First-principles data

Ag2H2F5 (0 1 0) surface (Immm), film 4.8 angstroms in thickness by SevenNet-0 (machine-learned potential) => specific surface energy 0.1 J/m2
MgCd4Se5 (Cm), (010) surface, 4.3 Å film by HSE06 hybrid DFT => mean nearest-neighbour distance 2.548 Å, slab thickness d between the centres of the outermost atoms 2.631 Å, minimum distance between any two atoms 2.499 Å